Computed values

| crystal | space group | case | method | remark | result |
|---|---|---|---|---|---|
| molybdenum | Im3̄m | slip along [001] on the (100) plane | LDA on r2SCAN geometries | not checked against measurements | unstable stacking fault energy (relaxed only along the normal) 2956 mJ/m² |
| cubic BAs | F-43m | La on B's site, in the growth that favours it most, with chemical potentials relative to the elements of -3.68 eV for La and -0.24 eV for B | r2SCAN with HSE06 band edges | not converged with the cell's size; not checked against measurements | formation energy with Fermi level at valence band top (charge +2) 8.49 eV; formation energy with Fermi level at valence band top (charge +1) 8.26 eV; formation energy with Fermi level at valence band top (charge 0) 8.69 eV; formation energy with Fermi level in mid gap 8.69 eV |